BSe in Fmm2, orthorhombic, sheet, 3L by revTPSS → calculated Eg (direct) 3.012 eV
MgZn3S2Te2 in Pmm2, orthorhombic by HSE06 → average volume per atom 25.0 Å^3/atom